DFT results

| compound | symmetry | theory | result |
|---|---|---|---|
| FeS | No. 67 | r²SCAN+rVV10 | exfoliation energy 20.7 meV/Å^2; energy of exfoliation 76 meV/atom; single-layer ionisation potential 5.23 eV; monolayer EA 4.54 eV; out-of-plane distance between a layer's outermost nuclei 2.54 Å |
| MnGeSe3 | P21/m | r²SCAN+rVV10 | exfoliation energy 20.2 meV/Å^2; energy of exfoliation 48 meV/atom; interlayer binding energy for an energetically more favourable stacking 21.7 meV/Å^2; density of states D(EF) of the free-standing layer 0.39 per eV per atom; Φ_monolayer 5.41 eV |
| RhBi2 | No. 2 | r²SCAN+rVV10 | exfoliation energy 34.9 meV/Å^2; energy of exfoliation 141 meV/atom; density of states D(EF) of the free-standing layer 0.04 per eV per atom; band overlap energy of an isolated layer 0.07 eV; Φ_monolayer 3.77 eV |
| CoPtS4 | P2/m | r²SCAN+rVV10 | exfoliation energy 46.9 meV/Å^2; energy of exfoliation 161 meV/atom; density of states D(EF) of the free-standing layer 0.78 per eV per atom; Φ_monolayer 6.34 eV |
| SrB2H6 | No. 160 | r²SCAN+rVV10 | exfoliation energy 12.0 meV/Å^2; energy of exfoliation 24 meV/atom; single-layer ionisation potential 6.84 eV; monolayer EA 1.68 eV; out-of-plane distance between a layer's outermost nuclei 2.79 Å |
| C5H8LiNO4 | No. 1 | r²SCAN+rVV10 | exfoliation energy 29.9 meV/Å^2; energy of exfoliation 32 meV/atom; single-layer ionisation potential 5.95 eV; monolayer EA 0.71 eV; out-of-plane distance between a layer's outermost nuclei 6.49 Å |
| SrPb3Br8 | No. 166 | r²SCAN+rVV10 | exfoliation energy 10.6 meV/Å^2; energy of exfoliation 62 meV/atom; single-layer ionisation potential 7.26 eV |
| Ba2SrPd | No. 71 | r²SCAN+rVV10 | exfoliation energy 38.2 meV/Å^2; energy of exfoliation 268 meV/atom; density of states D(EF) of the free-standing layer 1.03 per eV per atom; Φ_monolayer 2.22 eV; out-of-plane distance between a layer's outermost nuclei 4.23 Å |
| BaRh | P63/mmc | r²SCAN+rVV10 | exfoliation energy 28.5 meV/Å^2; energy of exfoliation 119 meV/atom; density of states D(EF) of the free-standing layer 1.03 per eV per atom; Φ_monolayer 2.29 eV; net moment μ_net of the free-standing layer 0.33 μB per formula unit |
| BeSb2F12 | P1 | r²SCAN+rVV10 | exfoliation energy 16.6 meV/Å^2; energy of exfoliation 26 meV/atom; vacuum level difference between the two sides of the monolayer 0.16 eV |
| FeTa2S5 | No. 63 | r²SCAN+rVV10 | exfoliation energy 19.3 meV/Å^2; energy of exfoliation 62 meV/atom; single-layer ionisation potential 5.60 eV |
| SrSbS2F | No. 129 | r²SCAN+rVV10 | exfoliation energy 28.5 meV/Å^2; energy of exfoliation 45 meV/atom; single-layer ionisation potential 5.10 eV; monolayer EA 4.60 eV |
| MgPtSe2 | No. 71 | r²SCAN+rVV10 | exfoliation energy 20.9 meV/Å^2; energy of exfoliation 83 meV/atom; Φ_monolayer 5.38 eV; out-of-plane distance between a layer's outermost nuclei 3.35 Å; interlayer distance in the bulk crystal 5.72 Å |
| CrPSe3S | No. 12 | r²SCAN+rVV10 | exfoliation energy 17.8 meV/Å^2; energy of exfoliation 63 meV/atom; single-layer ionisation potential 5.60 eV; monolayer EA 4.66 eV |
| ZrSeS | No. 156 | r²SCAN+rVV10 | exfoliation energy 18.4 meV/Å^2; energy of exfoliation 74 meV/atom; vacuum level difference between the two sides of the monolayer 0.08 eV; out-of-plane distance between a layer's outermost nuclei 3.01 Å |
| PaSeBr | No. 59 | r²SCAN+rVV10 | exfoliation energy 16.6 meV/Å^2; energy of exfoliation 60 meV/atom; density of states D(EF) of the free-standing layer 0.44 per eV per atom; Φ_monolayer 4.57 eV; out-of-plane distance between a layer's outermost nuclei 6.55 Å |